DFT results

GGA-PBEsol run on triclinic Mg₂Zn₃CdSe₄Te₂ in P1, #1 finished: aggregate shear-wave velocity VS = 1.981 km s⁻¹, θD^el = 222.2 K
GGA-PBEsol run on CsRb3N6I2 in P4 finished: aggregate shear-wave velocity VS = 1.565 km s⁻¹, θD^el = 173.4 K
PET-OMat-S (machine-learned potential) run on Pd2AlGaTe8 in P-1 finished: aggregate shear-wave velocity VS = 1.696 km s⁻¹, θD^el = 190.6 K
PET-OMat-S (machine-learned potential) run on monoclinic Nb₂Ni₃Pt in C2, #5 finished: aggregate shear-wave velocity VS = 2.654 km s⁻¹, θD^el = 367.8 K
r²SCAN run on tetragonal Fe₃CoPd₂ in P4/mmm, #123 finished: aggregate shear-wave velocity VS = 2.848 km s⁻¹, θD^el = 403.7 K
GGA-PBEsol run on monoclinic CuBS₂ in P2₁, #4 finished: aggregate shear-wave velocity VS = 3.236 km s⁻¹, θD^el = 433.2 K
PET-OMat-S (machine-learned potential) run on orthorhombic Nb₄VCr in Amm2, #38 finished: aggregate shear-wave velocity VS = 1.632 km s⁻¹, θD^el = 217.4 K
SevenNet-l3i5 (machine-learned potential) run on Zn2SnPbSb4 in I-4 finished: aggregate shear-wave velocity VS = 1.264 km s⁻¹, θD^el = 132.0 K
GGA-PBEsol run on Li2PtS2 in Cmc21 finished: aggregate shear-wave velocity VS = 1.560 km s⁻¹, θD^el = 207.9 K
GGA-PBEsol run on monoclinic ordered ZnGeP₁.₅As₀.₅ in C2, #5 finished: aggregate shear-wave velocity VS = 3.263 km s⁻¹, θD^el = 395.1 K
GGA-PBEsol run on tetragonal ordered AlP₀.₂₅As₀.₅Sb₀.₂₅ in I4̄2m, #121 finished: aggregate shear-wave velocity VS = 3.233 km s⁻¹, θD^el = 373.1 K
PET-MAD-S 1.6 (machine-learned potential) run on Pt4Ge4TeS3 in R3 finished: aggregate shear-wave velocity VS = 2.725 km s⁻¹, θD^el = 343.2 K
GGA-PBEsol run on monoclinic ordered LaAlSe₀.₅S₁.₅ in Cm, #8 finished: aggregate shear-wave velocity VS = 2.983 km s⁻¹, θD^el = 351.1 K
PET-OMat-S (machine-learned potential) run on orthorhombic Mn₅FeAl₃ in Fmm2, #42 finished: aggregate shear-wave velocity VS = 4.324 km s⁻¹, θD^el = 631.5 K
SevenNet-0 (machine-learned potential) run on orthorhombic Lu₂MnNi₃Ge₄ in C222, #21 finished: aggregate shear-wave velocity VS = 1.829 km s⁻¹, θD^el = 244.5 K
GGA-PBEsol run on orthorhombic Cs₂AuBr in Cmcm, #63 finished: aggregate shear-wave velocity VS = 1.062 km s⁻¹, θD^el = 100.7 K
GGA-PBEsol run on cubic CdPb₃S₄ in Pm3̄m, #221 finished: aggregate shear-wave velocity VS = 2.072 km s⁻¹, θD^el = 237.6 K
GGA-PBEsol run on ScWN3 in Ama2 finished: aggregate shear-wave velocity VS = 3.072 km s⁻¹, θD^el = 434.2 K
MACE-MPA-0 (machine-learned potential) run on orthorhombic ordered BaRhSi₂.₅Ge₀.₅ in Amm2, #38 finished: aggregate shear-wave velocity VS = 2.715 km s⁻¹, θD^el = 331.6 K
LDA run on rhombohedral ordered In₀.₂₅Al₀.₇₅As₀.₅Sb₀.₅ in R3m, #160 finished: aggregate shear-wave velocity VS = 2.686 km s⁻¹, θD^el = 298.0 K
MACE-MPA-0 (machine-learned potential) run on Na2YScSe2S2 in P2/m finished: aggregate shear-wave velocity VS = 2.687 km s⁻¹, θD^el = 309.6 K
PET-OMAD-S (machine-learned potential) run on orthorhombic LuTi₂Al₃Ga in Fmm2, #42 finished: aggregate shear-wave velocity VS = 3.032 km s⁻¹, θD^el = 387.8 K
r²SCAN run on trigonal B₃PAsSb in P3m1, #156 finished: aggregate shear-wave velocity VS = 4.945 km s⁻¹, θD^el = 663.6 K
GGA-PBEsol run on orthorhombic NiAg₃ in Pmmm, #47 finished: aggregate shear-wave velocity VS = 1.799 km s⁻¹, θD^el = 245.0 K
GGA-PBEsol run on SnHgS2 in R3m finished: aggregate shear-wave velocity VS = 1.468 km s⁻¹, θD^el = 167.2 K
GGA-PBEsol run on orthorhombic KAuSe in Cmcm, #63 finished: aggregate shear-wave velocity VS = 1.093 km s⁻¹, θD^el = 117.8 K
PET-MAD-S 1.6 (machine-learned potential) run on tetragonal ordered Sr₀.₅Ca₀.₅ZnCl₄ in I4̄, #82 finished: aggregate shear-wave velocity VS = 2.264 km s⁻¹, θD^el = 260.7 K
PET-MAD-S 1.6 (machine-learned potential) run on triclinic ordered SrSe₁.₅S₁.₅ in P1, #1 finished: aggregate shear-wave velocity VS = 1.672 km s⁻¹, θD^el = 187.0 K
SevenNet-0 (machine-learned potential) run on monoclinic Rb₂YScSeS₃ in Pm, #6 finished: aggregate shear-wave velocity VS = 2.504 km s⁻¹, θD^el = 275.8 K
GGA-PBEsol run on rhombohedral Tl₂SrPbBr₆ in R3, #146 finished: aggregate shear-wave velocity VS = 0.933 km s⁻¹, θD^el = 93.82 K
GGA-PBEsol run on orthorhombic ordered TiPtSn₀.₇₅Si₀.₂₅ in Amm2, #38 finished: aggregate shear-wave velocity VS = 2.523 km s⁻¹, θD^el = 316.8 K
GGA-PBEsol run on InGaS2 in C2/c finished: aggregate shear-wave velocity VS = 1.562 km s⁻¹, θD^el = 181.9 K